First-principles data

GGA-PBEsol run on TiO2 in the rutile structure with Al on 2 of the Ti sites and 1 O site left vacant in 8 formula units, lowest arrangement found, (101) film strained 50% of the way to the lattice of IrO2, space group P1 (remark: not checked against measurements; the film keeps a shear from its dopants' order) finished: strain imposed on the film's plane through the basal lattice constant (positive if tensile) = -0.83 %, strain imposed on the film's plane through lattice constant c (positive if tensile) = 3.51 %
r²SCAN run on added carbon atom in amorphous Ta50C25N25, one cell, lowest-energy site, Ta neighbor distances 2.21, 2.22, 2.30, 2.30, 2.31, 2.35 Å, no zero-point correction (remark: not checked against measurements; a learned potential made the glass) finished: solution energy at the most stable site (per atom, from diamond) = -0.54 eV
harmonic transition-state theory on RPBE//rev-vdW-DF2 run on dissociation of adsorbed BI3 into adsorbed BI2 and I on Mo(321) (remark: the saddle is mainly another motion than the bond's breaking; a reactant or product has no intact minimum; further bonds break past the saddle) finished: log10 of the reaction probability per collision from the gas (300 °C) = 0.0
r2SCAN+rVV10 run on C2H6 adsorbed on hydroxylated rutile SnO2(110), with 4.7 terminal OH and 4.7 bridging OH per nm², 0.78 intact molecules per nm² finished: deformation energy of the surface = 0.00 eV, deformation energy of the adsorbate = 0.00 eV, interaction energy of the deformed adsorbate and surface = -0.26 eV, nonlocal dispersion term of the adsorption energy = -0.17 eV
HSE06 run on rutile TiO2 [P42/mnm], Au on Ti's site, net spin 0 μB at charge +1 and 1 μB at charge 0 (remark: one charge is never the lowest (negative U); depends on the cell's size; a lower state was found) finished: mass-weighted displacement ΔQ between the charge states (+1/0) = 1.95 amu^½ Å, largest displacement of an atom between the charge states (+1/0) = 0.15 Å
rev-vdW-DF2 run on RhF6/RhAl(110) adsorption system (Al/Rh-terminated, 3.0 CH3CH(CH2)CH3/nm² preadsorbed), surface cell area 1.01 nm² (remark: this method missed its lab check on clean surfaces; it may split as it lands) finished: adsorption energy (negative if bound) = -7.24 eV
HISS + one-dimensional multiphonon theory with HSE06 coupling run on m-zirconium dioxide, Se dopant on an O site (Se_O), O sublattice position coordinated by 3 Zr atoms, mean separation 2.09 Å, total spin magnetization 1 μB (charge state +1), 0 μB (charge state 0) (remark: it has rearranged away from the named sites; one charge is never the lowest (negative U); from an extrapolated curve; other routes probably dominate; depends on where the coupling is taken; such values missed their lab check badly, and real capture can be far faster) finished: direct multiphonon capture cross-section at 300 K (electron capture at charge +1) = 2.3e-22 cm²
PBEsol ΔSCF on r2SCAN+rVV10 geometries run on AlN(10-10) with 1 ML of NH2 on Al and 1 ML of H on N (1 ML = one per top-layer atom of that element), surface N atom (bonded to 2 H and Al, and to Al of the adsorbate; 0.1 Å above the adsorbate-free surface's top heavy atom; one of 2 alike) beside intact adsorbed AlCl3, at a coverage of 1.08/nm² (remark: its lab check passed, but had no case like this) finished: core-level N 1s binding energy (from the vacuum level of the adsorbate-free surface, calibrated to one measured line) = 403.15 eV, core-level N 1s binding-energy shift (relative to the substrate's own line) = 2.21 eV